Calculated properties

[r2SCAN meta-GGA] amorphous InGaZnO_x (In/Ga/Zn molar ratio 1/2/1), Ga atom (bonded to 5 O; 3.81 Å from the defect) at interstitial H (charge -1; as a hydroxyl; nearest metals Ga at 2.5 Å, In at 2.7 Å, In at 3.0 Å, Ga at 3.1 Å and Zn at 3.1 Å) (remark: not checked against measurements; a learned potential made the glass; it may ionize in a larger cell; metals trap two of the electrons, and in HSE06 such forms are almost never as stable as charge +1; without the cell's charged background, about 0.2 eV higher per unit of positive charge; with the core hole its sign may differ): initial-state ΔBE(Ga 1s) vs. the Ga mean in the defect-free film = -0.26 eV, initial-state gallium 1s core-electron binding energy minus that of the same atom without the defect = 0.12 eV
[r2SCAN meta-GGA] amorphous Ga2O3 (a-Ga2O3), Ga atom (bonded to 4 O; 3.64 Å from the defect) at an O vacancy holding one H (charge +1; as H on metal; the missing O was bonded to 3 Ga; nearest metals Ga at 1.9 Å, Ga at 2.2 Å, Ga at 2.2 Å, Ga at 3.2 Å and Ga at 3.4 Å) (remark: not checked against measurements; a learned potential made the glass; without the cell's charged background, about 0.2 eV higher per unit of positive charge; with the core hole its sign may differ): initial-state ΔBE(Ga 1s) vs. the Ga mean in the defect-free film = -0.15 eV, initial-state gallium 1s core-electron binding energy minus that of the same atom without the defect = 0.08 eV
[r2SCAN meta-GGA] amorphous gallium-zinc oxide (1:5 Ga:Zn), Ga atom (bonded to 4 O; 3.97 Å from the defect) at interstitial H (charge -1; as a hydroxyl; nearest metals Zn at 2.5 Å, Zn at 2.6 Å, Zn at 2.7 Å, Zn at 2.8 Å and Zn at 2.9 Å) (remark: not checked against measurements; a learned potential made the glass; metals trap two of the electrons, and in HSE06 such forms are almost never as stable as charge +1; includes a lasting rearrangement of the glass; without the cell's charged background, about 0.2 eV higher per unit of positive charge; with the core hole its sign may differ): initial-state ΔBE(Ga 1s) vs. the Ga mean in the defect-free film = -0.16 eV, initial-state gallium 1s core-electron binding energy minus that of the same atom without the defect = -0.08 eV
[r2SCAN meta-GGA] amorphous InGaZnO_x (In/Ga/Zn molar ratio 2/1/2), Ga atom (neighbours O at 1.81, 1.83 and 1.91 Å; H at 1.52 Å; nearest metal In at 3.01 Å; 1.52 Å from the defect) at an O vacancy with one H 3.5 Å away (charge -1; as H on metal; the missing O was bonded to 1 In, 1 Ga and 1 Zn; the metals nearest to the vacant site are Zn at 1.7 Å, In at 1.9 Å, In at 2.4 Å, Zn at 3.3 Å and In at 3.4 Å) (remark: not checked against measurements; a learned potential made the glass; it may ionize in a larger cell; metals trap two of the electrons, and in HSE06 such forms are almost never as stable as charge +1; without the cell's charged background, about 0.2 eV higher per unit of positive charge; with the core hole its sign may differ): initial-state ΔBE(Ga 1s) vs. the Ga mean in the defect-free film = 0.21 eV, initial-state gallium 1s core-electron binding energy minus that of the same atom without the defect = 0.15 eV
[r2SCAN meta-GGA] amorphous gallium-zinc oxide (5:1 Ga:Zn), Ga atom (bonded to 4 O; to 5 O without the defect; 3.11 Å from the defect) at interstitial H (charge -1; as a hydroxyl; nearest metals Ga at 2.4 Å, Ga at 2.5 Å, Ga at 2.6 Å, Ga at 3.1 Å and Ga at 3.2 Å) (remark: not checked against measurements; a learned potential made the glass; metals trap two of the electrons; includes a lasting rearrangement of the glass; without the cell's charged background, about 0.2 eV higher per unit of positive charge; with the core hole its sign may differ): initial-state ΔBE(Ga 1s) vs. the Ga mean in the defect-free film = 0.46 eV, initial-state gallium 1s core-electron binding energy minus that of the same atom without the defect = 0.22 eV
[r2SCAN meta-GGA] amorphous InGaZnO_x (In/Ga/Zn molar ratio 1/3/6), Ga atom (bonded to 4 O; 2.52 Å from the defect) at interstitial H (charge +1; as a hydroxyl; nearest metals Ga at 2.4 Å, Ga at 2.5 Å, Zn at 2.6 Å, Zn at 2.7 Å and Ga at 2.9 Å) (remark: not checked against measurements; a learned potential made the glass; without the cell's charged background, about 0.2 eV higher per unit of positive charge; with the core hole its sign may differ): initial-state ΔBE(Ga 1s) vs. the Ga mean in the defect-free film = 0.07 eV, initial-state gallium 1s core-electron binding energy minus that of the same atom without the defect = 0.16 eV
[r2SCAN meta-GGA] InGaZnO4 quenched into the amorphous state at 3 K ps⁻¹, Ga atom (neighbours O at 1.82, 1.84, 1.88 and 1.88 Å; nearest metal Ga at 3.08 Å), undefected host, quenched structure no. 6 (remark: not checked against measurements; a learned potential made the glass): initial-state ΔBE(Ga 1s) vs. the Ga mean in the defect-free film = 0.15 eV
[r2SCAN meta-GGA] amorphous In-Ga oxide (In:Ga = 1:5), Ga atom (bonded to 4 O; 3.26 Å from the defect) at an O vacancy holding one H (charge -1; as H on metal; the missing O was bonded to 1 In and 2 Ga; nearest metals In at 1.8 Å, Ga at 2.0 Å, Ga at 2.2 Å, Ga at 3.3 Å and Ga at 3.5 Å) (remark: not checked against measurements; a learned potential made the glass; metals trap two of the electrons, and in HSE06 such forms are almost never as stable as charge +1; without the cell's charged background, about 0.2 eV higher per unit of positive charge; with the core hole its sign may differ): initial-state ΔBE(Ga 1s) vs. the Ga mean in the defect-free film = 0.17 eV, initial-state gallium 1s core-electron binding energy minus that of the same atom without the defect = 0.07 eV